Calculated properties

Calculations on orthorhombic InK3P2 [Ibam, #72] with optB86b-vdW (remark: doubtful: it includes the strain energy of another functional's geometry) yield a formation energy of -0.43 eV/atom.
Calculations on triclinic BiMgSbF12 [P1, #1] with LDA (remark: doubtful: it includes the strain energy of another functional's geometry) yield a formation energy of -2.56 eV/atom.
Calculations on orthorhombic CdAgCsSe2 [Cmme, #67] with PBEsol yield a formation energy of -0.67 eV/atom.
Calculations on tetragonal InGaAsBi [P-4m2, #115] with HSE06 yield a formation energy of -0.16 eV/atom.
With HSE06, we obtain for trigonal NbMoZrN3 [P3m1, #156] a formation energy of -0.94 eV/atom.
Calculations on cubic KCsTe [F-43m, #216] with PBEsol yield a formation energy of -0.98 eV/atom.
With SCAN+rVV10, we obtain for monoclinic VNbTaN3 [Cm, #8] (remark: doubtful: it includes the strain energy of another functional's geometry) a formation energy of -1.37 eV/atom.
With LDA, we obtain for orthorhombic NbBiO4 [Cmc21, #36] a formation energy of -2.56 eV/atom.
Calculations on tetragonal RuMoZr [I4mm, #107] with HSE06 (remark: doubtful: it includes the strain energy of another functional's geometry) yield a formation energy of -0.13 eV/atom.
Calculations on orthorhombic SnSrLi2Te2Se2 [Fmm2, #42] with MACE-MPA-0 (machine-learned potential) yield a formation energy of -1.01 eV/atom.
Calculations on triclinic GaInZnTe2S2 [P1, #1] with AM05 (remark: doubtful: it includes the strain energy of another functional's geometry) yield a formation energy of -0.47 eV/atom.
With HSE06, we obtain for rhombohedral Sn2BiNaO6 [R3, #146] a formation energy of -1.52 eV/atom.
Calculations on monoclinic Pt7AgGe2 [Cm, #8] with r2SCAN+rVV10 yield a formation energy of -0.20 eV/atom.
With WC, we obtain for orthorhombic HgLuOS [Cmme, #67] (remark: doubtful: it includes the strain energy of another functional's geometry) a formation energy of -1.84 eV/atom.
Calculations on rhombohedral GaAg2Ba [R-3m, #166] with r²SCAN yield a formation energy of -0.27 eV/atom.
With SevenNet-0 (machine-learned potential), we obtain for trigonal RhIrBaO6 [P312, #149] a formation energy of -1.29 eV/atom.
With r²SCAN, we obtain for YZrPt [P4/nmm] a formation energy of -0.92 eV/atom.
Calculations on NbPd4 [I4/m] with PET-OMat-S (machine-learned potential) yield a formation energy of -0.37 eV/atom.
With r2SCAN+rVV10, we obtain for rhombohedral CuCo3NiTa [R3m, #160] a formation energy of 0.00 eV/atom.
With PBEsol, we obtain for Hf4CN3 [Pmmm] (remark: doubtful: two programs disagree under PBEsol) a formation energy of -1.70 eV/atom.
With MACE-MPA-0 (machine-learned potential), we obtain for orthorhombic SnAuNi2 [Cmcm, #63] a formation energy of -0.11 eV/atom.
With LDA, we obtain for orthorhombic RuMnCo2Sc2Ge4 [C222, #21] (remark: not the ground state; doubtful) a formation energy of -0.50 eV/atom.
With PBEsol, we obtain for tetragonal AlPd2Y3 [P4/mmm, #123] a formation energy of -0.72 eV/atom.
Calculations on trigonal TaNb2ZrS8 [P3m1, #156] with vdW-DF-cx (remark: doubtful: it includes the strain energy of another functional's geometry) yield a formation energy of -1.33 eV/atom.